* GeCu in P6_3/mmc, hexagonal: r²SCAN DOS near E_F (about ±0.2 eV) 0.325 states/eV per atom, polarization-averaged intraband plasma energy 8.649 eV, in-plane Drude plasma frequency 8.962 eV, unscreened plasma frequency along c 7.985 eV, direction-averaged ρλ 7.796 10⁻¹⁶ Ω m², (ρλ)_ab 7.370 10⁻¹⁶ Ω m²
* Al3GaSb3P in R3m, rhombohedral: TASK conduction-band effective mass 0.16 m₀
* Nb3Mo5 in Amm2, orthorhombic: PET-OMat-S (machine-learned potential) (remark: without LO-TO splitting) maximum zone-center phonon frequency (no LO-TO splitting) 255 cm^-1
* Ca2SiSe2S2 in Cc, monoclinic: r²SCAN ρ 3.191 g/cm3, mean distance to the closest neighbouring atom 2.357 angstrom, cell length a 6.930 angstrom, lattice constant b 10.13 angstrom, lattice constant c 9.792 angstrom, conventional unit-cell parameter β 91.70 deg
* tetragonal KN3 in I4/mcm, tetragonal, under uniaxial strain of -2% in the [100] direction: r²SCAN lowest Γ-point phonon frequency excluding acoustic modes (imaginary reported as negative) 104.0 cm^-1, mean clamped-ion dielectric constant 2.491, static refractive index n(0) averaged over directions 1.578; vs lab value: unstrained KN3 (I4/mcm): electronic permittivity = 2.3
* GaAl3N4 in Amm2, -1.5% biaxial strain in the (001) plane, other dimensions held: r²SCAN mean distance to the closest neighbouring atom 1.875 angstrom, shortest Ga nearest-neighbour distance 1.918 angstrom, longest Ga–X distance (X = first-shell neighbor) 1.929 angstrom
* Ga2AlP2As in I-4m2, tetragonal, P = 3 GPa: BLYP calculated bandgap 1.54 eV
* TaNb6VSe4 in I4mm, tetragonal: r²SCAN+D3(BJ) ρ 8.300 g/cm3, mean distance to the closest neighbouring atom 2.686 angstrom, cell length a 4.746 angstrom, lattice constant c 19.63 angstrom, average nearest-neighbor distance around Ta (CN = 14) 3.001 angstrom, average nearest-neighbor distance around V (CN = 14) 2.996 angstrom
* V3B2 in P4/mbm: r²SCAN DOS near E_F (about ±0.2 eV) 0.330 states/eV per atom
* MgZr3 in Pmmn: PBEsol bulk resistivity at room temperature 91.3 μΩ cm
* SrCaZnAs2 in Cmc2_1, orthorhombic: r²SCAN (remark: without LO-TO splitting) maximum zone-center phonon frequency (no LO-TO splitting) 257 cm^-1
* ZrTa2PdZn2 in I4mm, tetragonal: r²SCAN+D3(BJ)-ATM (remark: doubtful: the cell and its end members may not have kept one structure) E_mix (ref. Zr3PdZn2 and Ta3PdZn2, both P4/mmm) 23.31 meV/atom